First-principles data

AgZnAsO4 (I-4)
functional: HSE06
average volume per atom: 15.2 Å³/atom